Simulation summary

Calculations on thermal ALD of Cu on Cu(111) from Cu(dmap)2, then H2O (doses: 10 Pa for 2 s then 100 Pa for 10 s, with 5 s purges, dmap: 1-dimethylamino-2-propoxide) with a mean-field microkinetic model on r2SCAN+rVV10//rev-vdW-DF2 (worse than guessing on published processes) (remark: this model missed its lab check; the precursor already loosens a ligand as it lands; the model has no sink for the precursor's carbon, so any that stays limits growth; unlimited, CVD-like growth from an endless supply of gas, with solid C favoured) yield a net Cu growth per cycle (300 °C) of 82000 atoms/nm² and a net Cu growth per cycle (400 °C) of 120000 atoms/nm².